Computed values

Q: What does DFT (LDA) give for a 5-layer stack of BN in Ab Bc Ab Bc Ca stacking (stacking listed bottom to top, anions in uppercase) (remark: not checked against measurements)?
A: The fixed lattice constant (a = a_monolayer) is 2.489 angstrom, the electrostatic potential of the top vacuum region relative to the bottom one is 298.8 mV and the perpendicular 2D polarization P_⊥ (positive from bottom to top) is 2.646 pC/m.

Task: estimate the DFT (r2SCAN) result for a N-for-O substitution in bixbyite Sc2O3 (defect charge of -1).
Answer: Bader atomic charge at a single Sc site (distance to defect centre: 2.0 Å) 2.02 e, mean QTAIM charge q(Sc) of 3 atoms 2.1 Å from the centre of the defect 2.02 e, mean QTAIM charge q(O) of 4 atoms 2.8 Å from the centre of the defect -1.38 e, Bader atomic charge at a single O site (distance to defect centre: 2.9 Å) -1.38 e, mean QTAIM charge q(O) of 2 atoms 3.2 Å from the centre of the defect -1.38 e and mean QTAIM charge q(O) of 2 atoms 3.3 Å from the centre of the defect -1.38 e

Task: estimate the PBEsol ΔSCF on r2SCAN geometries result for an Al atom (bonded to 4 O at 1.86 to 1.99 Å and 1 N at 1.92 Å; 2.1 Å into the amorphous Al2O3 from the electrode's outer plane) in a stack of TiN(001)/a-Al2O3/TiN(001) stack (remark: atoms' shifts narrowly missed their lab check; one small model of the interface; the stack has a lower, rebuilt form; the oxide's binding energies are probably too high).
Answer: Al 2p core-level binding energy referenced to E_F and calibrated against one experimental peak 75.68 eV

Task: estimate the r2SCAN ΔSCF result for a defect pair of a C-for-O substitution and a N-for-O substitution in α-quartz SiO2 (P3_221) (charge +1, atom: C with 1 N at 1.33 Å and 2 Si at 1.94 to 1.96 Å, part of the defect) (remark: such values missed their lab check; less sure, as charge may have moved towards the hole).
Answer: C 1s BE shift referenced to the carbon-on-silicon defect with charge 0 -4.70 eV and final-state screening term in ΔE_B(C 1s) relative to C_Si(q = 0) -1.35 eV

Task: estimate the HSE06 on r2SCAN geometries result for an O atom (bonded to 2 In and 2 Zn; 2.74 Å from the defect) at an O vacancy (charge +2; the missing O was bonded to 1 In, 1 Ga and 2 Zn; nearest metals Zn at 2.0 Å, Ga at 2.1 Å, In at 2.3 Å, Zn at 2.8 Å and Zn at 3.0 Å) in amorphous In-Ga-Zn oxide (In:Ga:Zn = 5:1:6) (remark: such values missed their lab check; a learned potential made the glass).
Answer: ¹⁷O C_Q 3.71 MHz

Q: What does r2SCAN+rVV10 give for wurtzite ZnO with Mg on 16.7% of the cation sites ((0001) film at -3% biaxial strain, one quasi-random Zn40Mg8O48 cell) (remark: this method missed its lab check)?
A: The electronic dielectric constant in the basal plane is 3.94 and the ε_zz^∞ (z ∥ c) is 4.13.

Q: What does RPBE//rev-vdW-DF2 give for the reaction Mo(N(CH3)2)4(NH2)* → Mo(HN(CH3)2)(N(CH3)2)3(NH)* on Mo/N-terminated β-Mo2N(001)?
A: The forward activation barrier from the adsorbed reactant is 1.28 eV.

Task: estimate the DFT (PBEsol) result for the Σ15 (5-12)[11-2] symmetric tilt grain boundary in diamond-cubic Ge (remark: not checked against measurements; may depend on the cell's size).
Answer: GB energy 0.585 J m-2

Q: What does harmonic transition-state theory on optB88-vdW//rev-vdW-DF2 give for the elementary step CH3OH* → CH3* + OH* on Si-terminated RhSi(011) in the MnP structure (b < a < c setting) (remark: the same calculation in rev-vdW-DF2 missed its lab check on barriers; a structure isn't fully relaxed)?
A: The log10 of the rate constant of the forward reaction in s⁻¹ at 200 °C is 3.5, the log10 of the rate constant of the forward reaction in s⁻¹ at 300 °C is 5.2, the log10 of the rate constant of the forward reaction in s⁻¹ at 400 °C is 6.4, the log10 of the reverse rate constant in s⁻¹ at 300 °C, per site at unit coverages is -11.3 and the log10 of the probability of reaction per surface impingement from the gas at 300 °C is -3.6.

Task: estimate the harmonic transition-state theory on RPBE//rev-vdW-DF2 result for the elementary step SiHF3* + * → SiHF2* + F* on Mo3Si(110) with Si termination.
Answer: log10 of the rate constant of the forward reaction in s⁻¹ at 200 °C 6.0, log10 of the rate constant of the forward reaction in s⁻¹ at 300 °C 7.3, log10 of the rate constant of the forward reaction in s⁻¹ at 400 °C 8.2, log10 of the reverse rate constant in s⁻¹ at 300 °C, per site at unit coverages 5.9 and log10 of the probability of reaction per surface impingement from the gas at 300 °C -8.4

Task: estimate the r2SCAN-D4//ωB97X-D3(BJ) result for the gas-phase dissociative ionization e⁻ + HfMeCl → HfMe + Cl⁺ + 2 e⁻ (remark: not checked against measurements).
Answer: thermodynamic threshold energy at 0 K 18.34 eV

Task: estimate the HSE06 on r2SCAN geometries result for an O atom (neighbours Ga at 1.82 Å (which has 3 O), Ga at 1.85 Å (4 O), Zn at 2.10 Å (4 O); 1.46 Å from the defect) at an O vacancy (charge +1; the missing O was bonded to 3 Ga; nearest metals Ga at 1.8 Å, Ga at 2.0 Å, Ga at 2.1 Å, Zn at 3.3 Å and Zn at 3.6 Å) in amorphous Ga-Zn-O with Ga:Zn = 1:1 (remark: not checked against measurements; a learned potential made the glass; this form is never the stable one in HSE06).
Answer: isotropic component of the ¹⁷O hyperfine tensor -54.6 MHz, smallest-magnitude principal value of the ¹⁷O hyperfine tensor -37.3 MHz, intermediate-magnitude principal value of the ¹⁷O hyperfine tensor -38.1 MHz and largest-magnitude principal component of the oxygen-17 hyperfine interaction -88.5 MHz

Q: What does DFT (LDA) give for polar orthorhombic (Pca21) Hf0.5Zr0.5O2 with Si on 6.25% of the cation sites and uncompensated vacancies on 3.12% of the O sites (stress-free, one quasi-random Hf15Zr15Si2O62 cell, single domain, axis 1 the long one and 3 along the polarization as counted from fluorite) (remark: not checked against measurements; functionals disagree widely)?
A: The d33,f of a substrate-clamped film along the c axis is -3.66 pm/V.

Task: estimate the transition-state theory on r2SCAN+rVV10 result for the reaction Si2H6(g) → Si2H5* + H* (dissociative adsorption) at the two atoms of one dimer (bare Si and bare Si) on clean Si(001)-(2×1) with one Sn substituted at the closest like top-layer site that is not bonded to the reaction site (slab model with a 2.36 nm² lateral cell) (remark: this method missed its lab check on barriers).
Answer: log10 of the rate in s⁻¹ per unoccupied site for gas-phase reactant at 1 Torr crossing the barrier at 400 °C 3.8, log10 of the rate in s⁻¹ per unoccupied site for gas-phase reactant at 1 Torr crossing the barrier at 600 °C 3.2, log10 of the rate in s⁻¹ per unoccupied site for gas-phase reactant at 1 Torr crossing the barrier at 800 °C 2.9, log10 of the rate in s⁻¹ per unoccupied site for gas-phase reactant at 1 Torr crossing the barrier at 1000 °C 2.7, log10(k/s⁻¹) from the adsorbed state at 400 °C 10.1 and log10(k/s⁻¹) from the adsorbed state at 600 °C 10.4

Q: What does r2SCAN+rVV10 give for a free-standing (110) film of 8 cation layers cut from monoclinic (P21/c) HfO2 (bare) (remark: not checked against measurements)?
A: The mean bond length in cation plane 1 from each surface, averaged over both sides is 2.063 angstrom, the mean bond length in cation plane 2 from each surface, averaged over both sides is 2.122 angstrom, the mean bond length in cation plane 3 from each surface, averaged over both sides is 2.117 angstrom and the mean bond length in cation plane 4 from each surface, averaged over both sides is 2.123 angstrom.

Q: What does r2SCAN+rVV10 give for HBr adsorbed on the hydroxylated anatase TiO2 (001) surface (4.7 terminal OH nm⁻²) (coverage 0.78 per nm², reacted: split into Br (unbound) and H (on O), 1 Br-H bond opened) (remark: not checked against measurements; the real surface's reconstruction is left out; other products may be lower)?
A: The reactive adsorption energy relative to the gas-phase molecule (negative = exothermic) is -0.62 eV.

Task: estimate the HSE06 on r2SCAN geometries result for an In atom (bonded to 6 O; 3.59 Å from the defect) at an O vacancy holding two H (charge 0; as two H on metals; the missing O was bonded to 1 In and 2 Ga; nearest metals Ga at 1.8 Å, In at 2.2 Å, Ga at 2.5 Å, Ga at 2.9 Å and Ga at 3.5 Å) in amorphous In-Ga-O with In:Ga = 3:1 (remark: such values missed their lab check, which had only other elements; a learned potential made the glass).
Answer: QCC C_Q for In-115 237 MHz

Task: estimate the PBE0-D3(BJ)//ωB97X-D3(BJ) result for the reaction RhF3(g) + e⁻ → RhF2⁺(g) + F(g) + 2e⁻ (remark: not checked against measurements).
Answer: thermodynamic threshold energy at 0 K 13.21 eV

Q: What does transition-state theory on r2SCAN+rVV10 give for the reaction PH3(g) → PH2* + H* (dissociative adsorption; PH2 goes to the Al atom and H to the As atom) at two bonded surface atoms (bare Al and bare As) on clean AlAs(110) (1.36 nm² cell) (remark: this method missed its lab check on barriers)?
A: The log10 of the rate in s⁻¹ per unoccupied site for gas-phase reactant at 1 Torr crossing the barrier at 400 °C is -0.4, the log10 of the rate in s⁻¹ per unoccupied site for gas-phase reactant at 1 Torr crossing the barrier at 550 °C is 0.2, the log10 of the rate in s⁻¹ per unoccupied site for gas-phase reactant at 1 Torr crossing the barrier at 700 °C is 0.7, the log10(k/s⁻¹) from the adsorbed state at 400 °C is 2.8, the log10(k/s⁻¹) from the adsorbed state at 550 °C is 4.6 and the log10(k/s⁻¹) from the adsorbed state at 700 °C is 5.8.

Q: What does rev-vdW-DF2//r2SCAN+rVV10 give for the removal of one surface atom as TiCl(g) on TiN(100) surface carrying 8.4 adsorbed chlorine atoms per nm², with no adsorbates beforehand (periodic surface cell, 0.71 nm² in area) (remark: not checked against measurements; an upper bound)?
A: The ΔE_rem (minimum over sites found, any ligands supplied by the surface) is 7.50 eV.

Q: What does r2SCAN ΔSCF give for an O atom (neighbours Ga at 1.84 Å (which has 4 O), Ga at 1.89 Å (4 O), In at 2.25 Å (4 O), Zn at 2.44 Å (4 O); 2.61 Å from the defect) at an O vacancy holding two H (charge 0; as two H on metals; the missing O was bonded to 2 In and 1 Zn; nearest metals In at 2.1 Å, In at 2.5 Å, Zn at 2.5 Å, Zn at 2.6 Å and Zn at 3.7 Å) in low-density amorphous InGaZnO4 (4.75 g/cm³) (remark: not checked against measurements; a learned potential made the glass)?
A: The ΔBE(O 1s) relative to the O mean in the defect-free film is 0.03 eV.

Q: What does DFT (r2SCAN) give for a near-interface Si vacancy in SiO2/Si(110) (Si side of interface 1, depth 4.7 Å, site with 4 Si neighbors, E_F = E_VBM of Si, Si reference) (remark: one site in one model; a nearby site is lower; a lower state of another sort isn't counted; not checked against measurements)?
A: The formation energy for a defect charge of +2 is 4.51 eV and the formation energy for a defect charge of +1 is 4.19 eV.

Q: What does PBEsol on rescaled r2SCAN geometries give for an added oxygen atom in amorphous Ti37Al27C36 (not ZPE-corrected, mean across cells) (remark: not checked against measurements; for H in metallic glasses such barriers are mostly above the measured ones; a learned potential made the glass)?
A: The activation energy Q_p for permeation from gaseous triplet O2 on a per-atom basis is -3.03 eV.

Task: estimate the hybrid DFT (HSE06) result for Si on C's site in C (Fd-3m).
Answer: closest silicon–carbon distance, charge state 0 1.73 angstrom and magnitude of the Si displacement from its lattice site for defect charge 0 0.00 angstrom

Q: What does RPBE-D3//r2SCAN+rVV10 give for AlCl3 adsorbed on fluorinated rutile GeO2(110), with 5.6 terminal F and 5.6 bridging F per nm² (coverage 0.93 per nm², intact) (remark: not checked against measurements; the gap nearly closes, so it's sensitive to the cell and method; depends on the slab's thickness; counts from the monomer, though the vapour can be largely dimers; at best metastable, as a reacted form is lower in r2SCAN+rVV10)?
A: The adsorption energy, defined as E(adsorbate/surface) − E(surface) − E(free adsorbate) is -0.70 eV.

Q: What does ωB97M-V//ωB97X-D3(BJ) give for electron-attachment-induced NH2 loss from gas-phase SeCl(NH2) giving SeCl⁻ (remark: not checked against measurements)?
A: The thermodynamic threshold energy at 0 K is 0.19 eV.

Task: estimate the ωB97M-V/SMD//B3LYP-D4 result for the cleavage of the Si–Si bond in the Si cluster model Si(SiH3)(OH)2-SiH3 by NH3 in water (with 3 extra explicit water molecules and 1 M etchant, via an associative route) (remark: this method missed its lab check).
Answer: reactant complex (RC) electronic energy relative to infinitely separated reactants -42.6 kJ/mol, electronic energy of TS1 (Si–N bond formation) relative to the isolated reactants -15.5 kJ/mol, ΔE_el (separated reactants → INT1 adduct) -24.0 kJ/mol, electronic energy change from the separated reactants to the second transition state, in which the Si–Si bond is cleaved 23.3 kJ/mol, electronic energy change from the isolated reactants to the second intermediate (bond cleaved, center bearing a new group) 23.2 kJ/mol and ΔE(TS3, H transfer) relative to isolated reactants 35.2 kJ/mol

Q: What does RPBE on rescaled PBEsol geometries give for the molybdenum impurity atom on the (100) facet of Cu (Fm-3m) (unreconstructed vicinal (9 -1 1) surface, steps along [011], terrace width 11.4 Å, one Mo per 7.6 Å of step length, Mo adatom at a terrace site) (remark: relaxed with another moment than this method's)?
A: The Mo magnetic moment is 3.4 Bohr magnetons.

Task: estimate the rev-vdW-DF2 result for SiFI2 adsorbed on the (111) facet of CoSi2 with Si as the terminating layer.
Answer: minimum adsorbate–surface Si–Co distance 2.23 angstrom, minimum Si-Si bond length between adsorbate and surface 2.85 angstrom, minimum adsorbate–surface I–Si distance 3.06 angstrom, F-Si bond length of the adsorbed species 1.63 angstrom and maximum Si–I bond distance in the adsorbate 2.58 angstrom

Q: What does LAK with a full core hole on r2SCAN geometries give for an O atom (neighbours Zn at 2.02 Å (which has 4 O), Zn at 2.04 Å (4 O), In at 2.13 Å (5 O), In at 2.57 Å (6 O), In at 2.62 Å (5 O); 1.77 Å from the defect) at an O vacancy (charge +2; the missing O was bonded to 3 In and 1 Zn; nearest metals In at 2.0 Å, In at 2.2 Å, In at 2.6 Å, Zn at 2.8 Å and Zn at 2.9 Å) in amorphous In-Zn-O with In:Zn = 1:3 (remark: such values missed their lab check; a learned potential made the glass; includes a lasting rearrangement of the glass)?
A: The ΔE_onset (O K-edge XAS, relative to the same atom without the defect) is -0.76 eV and the O K-edge XAS centroid shift vs. the same atom in the defect-free structure is -0.08 eV.

Q: What does a collision-limit estimate on r2SCAN-D4//PBE0-D3(BJ) give for the gas-phase reaction Fe(dmp)3 → Fe(dmp)2 + dmp (dmp: 3-dimethylaminopropyl) (remark: not checked against measurements; a ground state's spin is unsure)?
A: The upper-limit estimate of log10(k_∞ / s⁻¹) at T = 200 °C is 5.1, the upper-limit estimate of log10(k_∞ / s⁻¹) at T = 300 °C is 8.1 and the upper-limit estimate of log10(k_∞ / s⁻¹) at T = 400 °C is 10.2.

Task: estimate the LAK + Boltzmann transport with a constant relaxation time result for NiAs-type CuSn (P63/mmc) (r2SCAN structure) (remark: the same calculation in r2SCAN missed its lab check on Hall coefficients for a constant mean free path).
Answer: normal Hall coefficient at 295 K (low field along a, negative for n-type conduction) 0.016 ×10⁻¹⁰ m³/C, 295 K low-field ordinary Hall coefficient (B along c, electrons negative, holes positive) -0.392 ×10⁻¹⁰ m³/C and ordinary R_H at 295 K (low-field limit, directional average, negative if electron-like) -0.120 ×10⁻¹⁰ m³/C